{"compound": "Y2NiInGe5", "space_group": "Amm2, #38", "method": "r2SCAN", "K0 [GPa]": 84}
{"compound": "Zn(NO3)2·2H2O", "space_group": "P21/c, #14", "method": "r2SCAN+D4", "K0 [GPa]": 28}
{"compound": "AsPO4", "space_group": "Pnma, #62", "method": "r2SCAN+rVV10", "K0 [GPa]": 44}
{"compound": "La3BiO6", "space_group": "Cmcm, #63", "method": "r2SCAN", "K0 [GPa]": 74}
{"compound": "Y2SbSe", "space_group": "Pmmn, #59", "method": "r2SCAN", "K0 [GPa]": 71}
{"compound": "W2Ni3Pt4", "space_group": "C2/m, #12", "method": "r2SCAN", "K0 [GPa]": 286}
{"compound": "La3CdAlS7", "space_group": "P63", "method": "r2SCAN", "K0 [GPa]": 57}
{"compound": "HfRh4In3", "space_group": "P4/mmm", "method": "r2SCAN+rVV10", "K0 [GPa]": 185}
{"compound": "La2InN", "space_group": "Cmcm, #63", "method": "r2SCAN", "K0 [GPa]": 70}
{"compound": "Mg4Pt2AlSi", "space_group": "P-6m2, #187", "method": "r2SCAN", "K0 [GPa]": 103}
{"compound": "AcGaN", "space_group": "R-3m, #166", "method": "r2SCAN", "K0 [GPa]": 87}
{"compound": "Ba2AlGe2", "space_group": "C2/m", "method": "r2SCAN", "K0 [GPa]": 23}